Computed values

| Crystal | Space group | Case | Method | Substitution energy [eV] |
|---|---|---|---|---|
| Ba2LaNbO6 | C2/m | Bi substituting for Nb, 1 in 4 | HSE06 | 7.19 |